DFT results

Within r2SCAN meta-GGA, Mg4Zn3 in P6/mmm (remark: metallic, and in good metals electrons carry most of the heat) is found to have a B/G of 1.84, a longitudinal speed of sound of 5.03 km s⁻¹, a transverse sound velocity of 2.83 km s⁻¹, a mean sound speed of 3.15 km s⁻¹, a Debye temperature θD of 355 K and a minimum lattice thermal conductivity κ_min of 0.86 W/(m K).
Within r2SCAN meta-GGA, Rh4Mg3Si in R-3m, rhombohedral (remark: metallic, and in good metals electrons carry most of the heat) is found to have a B/G of 1.84, a longitudinal speed of sound of 5.96 km s⁻¹, a transverse sound velocity of 3.34 km s⁻¹, a mean sound speed of 3.72 km s⁻¹, a Debye temperature θD of 460 K and a minimum lattice thermal conductivity κ_min of 1.2 W/(m K).
Within r2SCAN+rVV10, CuLaBaTe2Se in Cmcm, orthorhombic is found to have a B/G of 1.74, a longitudinal speed of sound of 3.59 km s⁻¹, a transverse sound velocity of 2.04 km s⁻¹, a mean sound speed of 2.27 km s⁻¹, a Debye temperature θD of 216 K and a minimum lattice thermal conductivity κ_min of 0.44 W/(m K).
In3Ti3Zr2 in Immm, orthorhombic was studied in r2SCAN meta-GGA (remark: metallic, and in good metals electrons carry most of the heat), where its B/G equals 1.99, its longitudinal speed of sound equals 4.87 km s⁻¹, its transverse sound velocity equals 2.67 km s⁻¹, its mean sound speed equals 2.98 km s⁻¹, its Debye temperature θD equals 325 K and its minimum lattice thermal conductivity κ_min equals 0.76 W/(m K).
Within r2SCAN meta-GGA, Sc3Zn4In2 in C2/m (remark: metallic, and in good metals electrons carry most of the heat) is found to have a B/G of 1.57, a longitudinal speed of sound of 4.93 km s⁻¹, a transverse sound velocity of 2.89 km s⁻¹, a mean sound speed of 3.21 km s⁻¹, a Debye temperature θD of 357 K and a minimum lattice thermal conductivity κ_min of 0.83 W/(m K).
Cr3(PO4)2 in P-1 was studied in r2SCAN+U, where its B/G equals 1.73, its longitudinal speed of sound equals 5.87 km s⁻¹, its transverse sound velocity equals 3.35 km s⁻¹, its mean sound speed equals 3.72 km s⁻¹, its Debye temperature θD equals 486 K and its minimum lattice thermal conductivity κ_min equals 1.3 W/(m K).
InPbRbCl6 in P-31c, trigonal was studied in r2SCAN+rVV10, where its B/G equals 3.55, its longitudinal speed of sound equals 2.50 km s⁻¹, its transverse sound velocity equals 1.13 km s⁻¹, its mean sound speed equals 1.27 km s⁻¹, its Debye temperature θD equals 119 K and its minimum lattice thermal conductivity κ_min equals 0.26 W/(m K).
C12H16I3KMnO15 in P1, triclinic was studied in r2SCAN+U+rVV10, where its B/G equals 2.49, its longitudinal speed of sound equals 3.61 km s⁻¹, its transverse sound velocity equals 1.85 km s⁻¹, its mean sound speed equals 2.07 km s⁻¹, its Debye temperature θD equals 272 K and its minimum lattice thermal conductivity κ_min equals 0.79 W/(m K).
WY3B7 in Cmcm, orthorhombic was studied in r2SCAN meta-GGA (remark: metallic, and in good metals electrons carry most of the heat), where its B/G equals 1.13, its longitudinal speed of sound equals 7.63 km s⁻¹, its transverse sound velocity equals 4.86 km s⁻¹, its mean sound speed equals 5.34 km s⁻¹, its Debye temperature θD equals 696 K and its minimum lattice thermal conductivity κ_min equals 1.8 W/(m K).
Within r2SCAN meta-GGA, AlRuCrHf in F-43m, cubic is found to have a B/G of 1.59, a longitudinal speed of sound of 5.68 km s⁻¹, a transverse sound velocity of 3.32 km s⁻¹, a mean sound speed of 3.68 km s⁻¹, a Debye temperature θD of 440 K and a minimum lattice thermal conductivity κ_min of 1.1 W/(m K).
Within r2SCAN meta-GGA, YTi2Si4 in Immm (remark: metallic, and in good metals electrons carry most of the heat) is found to have a B/G of 1.68, a longitudinal speed of sound of 7.24 km s⁻¹, a transverse sound velocity of 4.17 km s⁻¹, a mean sound speed of 4.63 km s⁻¹, a Debye temperature θD of 541 K and a minimum lattice thermal conductivity κ_min of 1.3 W/(m K).
KCs3Te2O8 in P-3m1, trigonal was studied in r2SCAN meta-GGA, where its B/G equals 1.87, its longitudinal speed of sound equals 3.01 km s⁻¹, its transverse sound velocity equals 1.68 km s⁻¹, its mean sound speed equals 1.87 km s⁻¹, its Debye temperature θD equals 198 K and its minimum lattice thermal conductivity κ_min equals 0.45 W/(m K).